First-principles data

| Compound | Space group | Case | Functional | Result |
|---|---|---|---|---|
| Sn$_4$CuPd | P4/mmm | +1.5% uniaxial strain along [001], other dimensions held | DFT-r2SCAN | mean distance to the nearest neighbour 2.802 Å; shortest distance from Pd to its first shell of neighbours 2.817 Å; longest distance from Pd to its first shell of neighbours 2.817 Å |
| SbAlB$_2$P$_4$ | P3m1 | on the lattice of GaAlB2P4 | DFT-r2SCAN | mean distance to the nearest neighbour 2.071 Å; mean distance from the Sb site to its 4 nearest neighbours 2.519 Å |
| SbTeCl | - | ultrathin sheet | DFT-r2SCAN | mean distance to the nearest neighbour 2.909 Å; height between the outermost atoms 3.306 Å; lattice constant a 4.175 Å; mean distance from the Sb site to its 6 nearest neighbours 2.923 Å |
| Ni$_4$CoY$_2$Si$_3$ | P-4m2 | on the lattice of Y2CoNi4Ge3 | DFT-PBEsol | mean distance to the nearest neighbour 2.473 Å; mean distance from the Si site to its first shell of neighbours 2.336 Å |
| Ga$_2$Ru$_3$Nb$_3$ | R3m | on the lattice of V3Ru3Ga2 | DFT-r2SCAN | mean distance to the nearest neighbour 2.553 Å; mean distance from the Nb site to its first shell of neighbours 2.671 Å |
| Ag4In4S6TeSe | P1 | on the lattice of Ag4Tl4S6TeSe | DFT-r2SCAN | mean distance to the nearest neighbour 2.559 Å; mean distance from the In site to its 4 nearest neighbours 2.567 Å |
| InGa3PSb3 | Amm2 | +3% biaxial strain in the (100) plane, other dimensions held | DFT-r2SCAN | mean distance to the nearest neighbour 2.588 Å; shortest distance from Sb to its first shell of neighbours 2.659 Å; longest distance from Sb to its first shell of neighbours 2.884 Å |
| gallium vanadate | I4$_1$/a | - | DFT-r2SCAN | mean distance to the nearest neighbour 1.748 Å; lattice constant a 4.415 Å; mean distance from the Ga site to its 8 nearest neighbours 2.495 Å |
| Mn2FePb3 | Cmmm | on the lattice of Mn2FeSn3 | DFT-PBEsol | mean distance to the nearest neighbour 2.640 Å; mean distance from the Pb site to its 6 nearest neighbours 2.658 Å |
| SnCuRuSc | F-43m | on the lattice of ScCoCuSn | DFT-r2SCAN | mean distance to the nearest neighbour 2.711 Å; mean distance from the Ru site to its 8 nearest neighbours 2.711 Å |
| HfNiGa | P-62m | +3% biaxial strain in the (0001) plane, other dimensions held | DFT-r2SCAN | mean distance to the nearest neighbour 2.603 Å; shortest distance from Ni to its first shell of neighbours 2.498 Å; longest distance from Ni to its first shell of neighbours 2.807 Å |
| CaSnN2 | P4/nmm | on the lattice of CaZrN2 | DFT-HSE06 | mean distance to the nearest neighbour 2.111 Å; mean distance from the Sn site to its 5 nearest neighbours 2.132 Å |